DFT results

Compound; Symmetry; System; Theory; Remark; Electron band mass [m_0]
yttrium gold titanium oxide (YAuTi2O6); Pmn21; -; PW91; -; 1.85
Sc2AlGaO6; Cm; -; DFT (PBEsol); -; 0.53
yttrium scandium gallium nitride (YSc2GaN4); P2/m; -; DFT (PBE); -; 0.24
lead tin oxide (PbSnO2); -; 2D sheet, uniaxial strain of +0.5% in the sheet plane, transverse to the shortest primitive vector; DFT-LDA; -; 1.10
ordered MoSe0.5Te1.5; P3m1; -; rev-vdW-DF2; -; 0.51
In2GaAlO6; R3; -; DFT (PBE); -; 0.23
ordered Hf0.75Zr0.25O2; P-42m; ε_[001] = -3%, uniaxial; DFT-LDA; -; 0.78
GeSi2N4; R3m; -; DFT (PBEsol); -; 0.37
KAlSiO4; P31c; -3% biaxial strain in the (0001) plane; AM05; -; 0.48
La2YAlO6; P3m1; -; DFT (PBEsol); -; 0.61
Pb2SbBr; P3m1; -; GLLB-SC; -; 0.40
rubidium platinum sulfide (Rb2PtS2); Immm; ε_[100] = -2.4%, uniaxial; r2SCAN meta-GGA; -; 0.71
lead bismuth niobium oxide (Pb2BiNbO6); Pmm2; -; rev-vdW-DF2; -; 0.54
Mg2TiHfO6; R3; -; DFT (PBE); doubtful; 4.04
HfSnF8; P2; -; PBE+D3(BJ); -; 0.84
ordered In0.5Al0.5N; P3m1; fixed GaAlN2 cell; DFT (PBE); -; 0.21
Na2CoSnO4; C2/m; +2% biaxial strain in the (001) plane; r2SCAN+rVV10; doubtful: the result may have an error that comes from the set-up or the analysis; 0.39
ordered Ga0.2Al0.8P0.8As0.2; R3m; P = 8 GPa; r2SCAN+D4; -; 0.31
potassium aluminum tantalum chloride (K4AlTaCl12); R-3m; biaxial ε_∥ = +0.8%, (10-10) plane; DFT (PBEsol); doubtful; 1.62
B3AsSb2; P3m1; -; DFT (PBE); -; 0.34
Al3GaO6; R-3; +2% biaxial strain in the (0001) plane; DFT (PBEsol); -; 0.36
Mg6SeSTe4; C222; -; MS2; -; 0.26
VFeP2S6; C2; -; rVV10; doubtful; 2.87
cubic K2PtBr6; Fm-3m; shear strain of +3.6% between the [110] and [001] directions; TASK; -; 0.60